First-principles data

- a Si dangling bond (backed by two C and one N) near the interface of nitrided SiO2 on 4H-SiC(11-20), 0.6 Å into the 4H-SiC from interface 2, total charge -1, reaction: Si-H → H in one of that atom's back bonds: HISS (remark: one path at one site in one model; the bonds that change differ from those named; the same calculation in HSE06 missed its lab check) energy of the transition state relative to the neutral passivated site alone and an electron at the conduction edge of 4H-SiC 3.11 eV, energy of the final state relative to the neutral passivated site alone and an electron at the conduction edge of 4H-SiC 2.74 eV